According to MACE-MPA-0 (machine-learned potential), Sb substituting for Si (site 7 of 11) in Si11C3 [Cm] (1 in 33) has a ΔE_sub of 0.9 eV.
At the HSE06+D3(BJ) level, a S-on-I substitution (1-fold site) in tellurium tetraiodide (TeI₄) [P1̄] (1 in 24) (remark: doubtful: a missing or small moment may come from starting with too little spin, or none) shows a ΔE_sub of 2.0 eV.
At the r2SCAN+D3(BJ) level, Hf substituting for Ta in Ta2PdSe6 [C2/m] (1 in 6) shows a ΔE_sub of -1.1 eV.
At the MACE-MPA-0 (machine-learned potential) level, a Pt-on-Pd substitution in HfPd [Cmcm] (1 in 12) shows a ΔE_sub of -1.0 eV.
According to r²SCAN, an O-on-F substitution (6-fold site) in Rb₂PdF₅ [P4/mmm] (1 in 20) has a ΔE_sub of 2.3 eV.
According to r²SCAN, an As-on-S substitution in CdZn₃S₂Te₂ [P4̄m2] (1 in 8) has a ΔE_sub of 2.1 eV.
According to r²SCAN, a Fe-on-Ru substitution in La₃Ru [Pnma] (1 in 8) has a ΔE_sub of 1.7 eV.
At the r2SCAN+D3(BJ) level, a Cl-on-S substitution in Sb₂SSe₂ [R3m] (1 in 7) shows a ΔE_sub of -0.2 eV.
At the optPBE-vdW level, Ta substituting for Sc (site 1 of 2) in Sc6SnSe5 [C2/m] (1 in 24) (remark: doubtful: it includes the strain energy of another functional's geometry) shows a ΔE_sub of 3.6 eV.
According to LDA, Si substituting for As in Ag3AsSe4 [P-43m] (1 in 4) (remark: doubtful: it includes the strain energy of another functional's geometry) has a ΔE_sub of -1.3 eV.
At the PET-OMAD-S (machine-learned potential) level, a Pb-on-In substitution (11-fold site) in Ni₄Ag₃In₃ [P3̄m1] (1 in 9) shows a ΔE_sub of 0.4 eV.
According to rVV10, a Br-on-S substitution (site 1 of 2) in Hf₃ZrS₂Se₆ [P3m1] (1 in 8) has a ΔE_sub of 0.4 eV.
According to PET-OMAD-S (machine-learned potential), a Hg-on-Al substitution (site 4 of 6) in IrPtNi₄Al₆ [P1] (1 in 18) has a ΔE_sub of 2.0 eV.
According to rVV10, a Hg-on-Ag substitution in AgCN₄H₄ [P1̄] (1 in 4) has a ΔE_sub of 0.8 eV.
According to r2SCAN+SOC, a Si-on-Ge substitution in GeBiTe₃ [P1̄] (1 in 6) (remark: doubtful: it includes the strain energy of another functional's geometry) has a ΔE_sub of 0.3 eV.
According to PBEsol, a F-on-B substitution in nickel monoboride (NiB) [Cmcm] (1 in 12) has a ΔE_sub of 0.8 eV.
According to PBEsol, an In-on-Si substitution (site 3 of 4) in HfSi₂C₃ [P3m1] (1 in 16) has a ΔE_sub of 3.4 eV.
According to SevenNet-0 (machine-learned potential), a P-on-O substitution (next to 1 Ge and 1 Hf) in Sr₃HfGe₂O₉ [P3̄m1] (1 in 27) has a ΔE_sub of 6.5 eV.
According to r²SCAN, a Ge-on-P substitution in In₄N₂PAs [P3m1] (1 in 4) has a ΔE_sub of 1.5 eV.
At the HSE06 level, an Ir-on-Ge substitution in quartz-type germanium dioxide (1 in 9) (remark: doubtful) shows a ΔE_sub of 6.0 eV.
At the LDA level, P substituting for Sb (site 1 of 5) in InGa5AsSb5 [P3m1] (1 in 20) (remark: doubtful: it includes the strain energy of another functional's geometry) shows a ΔE_sub of -0.2 eV.
According to r²SCAN, a Zn-on-Pt substitution in WRhPtNi [I4̄m2] (1 in 8) has a ΔE_sub of 0.9 eV.
At the SevenNet-0 (machine-learned potential) level, Cu substituting for Zn in Ba2ZnNAs [P21/m] (1 in 8) shows a ΔE_sub of 0.5 eV.
At the PET-OMat-S (machine-learned potential) level, Na substituting for Li in Li2Sn2Se3 [P-1] (1 in 10) shows a ΔE_sub of 0.5 eV.
At the PBEsol level, a P-on-S substitution in Li₄SSe [P4/mmm] (1 in 4) shows a ΔE_sub of 3.4 eV.
At the LDA level, Br substituting for Se (site 4 of 4) in Pt5PdSe12 [C2/m] (1 in 24) (remark: doubtful: it includes the strain energy of another functional's geometry) shows a ΔE_sub of 0.0 eV.
According to HSE06, a W-on-vanadium substitution in L10 VIr (1 in 16) has a ΔE_sub of 0.5 eV.
According to LDA, a Sn-on-Pt substitution in WPt₂ [Immm] (1 in 18) (remark: doubtful: it includes the strain energy of another functional's geometry) has a ΔE_sub of 1.8 eV.
According to HSE06, a Sr-on-La substitution in LaNbSi₃ [P6₃/mmc] (1 in 6) has a ΔE_sub of 1.5 eV.
At the HSE06 level, a Cl-on-O substitution (next to 2 Bi and 2 In) in In₂BiO₅ [C2/c] (1 in 20) shows a ΔE_sub of 0.5 eV.
According to MACE-MPA-0 (machine-learned potential), a Tl-on-Al substitution in SrInAlGe₂ [P3m1] (1 in 9) has a ΔE_sub of 0.5 eV.
According to r²SCAN, Cu substituting for Cd in Ag2CdSiSe4 [I-42m] (1 in 4) has a ΔE_sub of 1.4 eV.